First-principles data

With HSE12s, we obtain for a neutral Sr vacancy (next to 3 Ca, 12 Rh and 1 Sr) in Sr3CaRh8 in Cm (36-atom cell) (remark: doubtful: the average over energy may be far from the value at the Fermi level itself, and can even change the other way) an electronic density of states near the Fermi level (within about 0.4 eV) of 0.545 states/eV per atom.
With r²SCAN+rVV10, we obtain for PtN₂O₂ in R3̄m (remark: doubtful) a c of 23.61 angstrom.
Calculations on a Bi substitutional on Nb (BiNb) in L21 NbRu₂Al (on 1 of 8 sublattice sites) with mBEEF (remark: doubtful: it includes the strain energy of another functional's geometry) yield a ΔE_sub of 2.94 eV.
With SOGGA, we obtain for a Cr substitutional on Mo (CrMo) in HfMoO₄ in I4₁/amd (on 1 of 4 sublattice sites) (remark: doubtful: the run may have ended in a false, metastable or unconverged electronic or spin state) a net magnetic moment of the simulation cell (spin only) of 6 Bohr magnetons and a largest single-site spin moment (m_max) of 1.704 Bohr magnetons.